According to PBE, GaInAsSb (space group R3m, rhombohedral) (remark: without LO-TO splitting) has a highest Γ-point phonon frequency of 228 1/cm.

According to PET-OMat-S (machine-learned potential), calcium digermanide (CaGe2) (space group P-3m1, trigonal) has a bulk modulus B0 of 51 GPa.

According to PBE, ZrHf4Pb5O15 (space group Cmm2, orthorhombic) (biaxial ε∥ = +1%, (001) plane) has an a of 5.943 Å, a unit-cell parameter b of 29.71 Å, a cell length c of 4.207 Å, a D_calc of 9.306 g/cm^3, an average distance from each atom to its closest neighbor of 2.154 Å and a d_min(Zr–first shell) of 1.984 Å.

At the BLYP level, Zr3N (space group R-3c, rhombohedral) shows a volume per atom of 19.0 A^3/atom.